formula & symmetry & case & theory & remark & result \\
\hline
WMoS4 & - & sheet & PBE & - & average distance from each atom to its closest neighbor 2.414 angstrom; thickness excluding van der Waals radii 3.135 angstrom; unit-cell edge length a 3.185 angstrom; unit cell dimension b 5.518 angstrom; average distance from the S site to its 3 nearest neighbors 2.416 angstrom \\
ZrTi$_{5}$N$_{6}$ & C2/m & (001)-plane biaxial strain: +2%, cell clamped out of plane & r²SCAN & - & average distance from each atom to its closest neighbor 2.132 angstrom; minimum distance from N to its nearest neighbors 2.101 angstrom; distance from nitrogen to the furthest atom in its first coordination sphere 2.235 angstrom \\
α-TeO2 & P41212 & -3.6% uniaxial strain along [110], other dimensions held & PBEsol & doubtful & average distance from each atom to its closest neighbor 1.923 angstrom; minimum distance from O to its nearest neighbors 1.921 angstrom \\
OsSi & Pm$\bar{3}$m & +1.5% shear deformation between [110] and [001] & PBEsol & - & average distance from each atom to its closest neighbor 2.527 angstrom; minimum distance from Si to its nearest neighbors 2.527 angstrom; distance from silicon to the furthest atom in its first coordination sphere 2.563 angstrom \\
Ni & - & (111)-plane biaxial strain: -1.5%, cell clamped out of plane & PBEsol & - & average distance from each atom to its closest neighbor 2.411 angstrom; minimum distance from Ni to its nearest neighbors 2.411 angstrom; distance from nickel to the furthest atom in its first coordination sphere 2.435 angstrom \\
Mn3Co3AsP2 & P-62m & +6.75% shear strain between [1-100] and [11-20] & PBE & - & average distance from each atom to its closest neighbor 2.282 angstrom; minimum distance from As to its nearest neighbors 2.329 angstrom; distance from arsenic to the furthest atom in its first coordination sphere 2.507 angstrom \\
CrRe$_{2}$O$_{9}$ & P4/mmm & lattice parameters set to WRe$_{2}$O$_{9}$ values & PBEsol & doubtful & average distance from each atom to its closest neighbor 1.871 angstrom; average distance from the Cr site to its 6 nearest neighbors 1.897 angstrom \\
WRu$_{3}$O$_{8}$ & P2/m & (001)-plane biaxial strain: +4.5%, cell clamped out of plane & r²SCAN & - & average distance from each atom to its closest neighbor 1.972 angstrom; minimum distance from O to its nearest neighbors 1.922 angstrom; distance from oxygen to the furthest atom in its first coordination sphere 2.196 angstrom \\
In6As3SbP2 & P31m & -3% uniaxial strain along [0001], other dimensions held & PBEsol & - & average distance from each atom to its closest neighbor 2.572 angstrom; minimum distance from As to its nearest neighbors 2.602 angstrom; distance from arsenic to the furthest atom in its first coordination sphere 2.616 angstrom \\
ordered RuGe$_{0.75}$Si$_{0.25}$ & R3 & (0001)-plane biaxial strain: -2.25%, cell clamped out of plane & r²SCAN & - & average distance from each atom to its closest neighbor 2.416 angstrom; minimum distance from Ge to its nearest neighbors 2.417 angstrom; distance from germanium to the furthest atom in its first coordination sphere 2.961 angstrom \\
NiO & - & sheet, -0.75% biaxial strain in its plane & PBEsol & - & average distance from each atom to its closest neighbor 1.872 angstrom; thickness excluding van der Waals radii 0.000 angstrom; minimum distance from O to its nearest neighbors 1.872 angstrom; distance from oxygen to the furthest atom in its first coordination sphere 1.872 angstrom \\
ordered Sc$_{0.5}$Al$_{0.5}$N & C2/m & uniaxial strain ∥ [001]: -3%, transverse dimensions constant & PBEsol & - & average distance from each atom to its closest neighbor 2.077 angstrom; minimum distance from N to its nearest neighbors 2.053 angstrom; distance from nitrogen to the furthest atom in its first coordination sphere 2.186 angstrom \\
PbHfO$_{3}$ & I4/m & lattice parameters set to PbTiO$_{3}$ values & PBEsol & - & average distance from each atom to its closest neighbor 2.009 angstrom; average distance from the Hf site to its 4 nearest neighbors 1.969 angstrom \\
EuPb3 & P4/mmm & - & PBEsol & doubtful: the k-mesh, or the interpolation on it, may be too coarse & average distance from each atom to its closest neighbor 3.428 angstrom; unit-cell edge length a 4.864 angstrom; c 4.831 angstrom \\
ordered Cd$_{0.5}$Zn$_{0.5}$O & P3m1 & (0001)-plane biaxial strain: +2.4%, cell clamped out of plane & PBEsol & - & average distance from each atom to its closest neighbor 2.043 angstrom; minimum distance from Zn to its nearest neighbors 1.961 angstrom; distance from zinc to the furthest atom in its first coordination sphere 2.072 angstrom \\
KBiTi$_{2}$O$_{6}$ & Fm$\bar{3}$m & lattice parameters set to KBiZr$_{2}$O$_{6}$ values & r²SCAN & - & average distance from each atom to its closest neighbor 2.239 angstrom; average distance from the Ti site to its 6 nearest neighbors 2.068 angstrom \\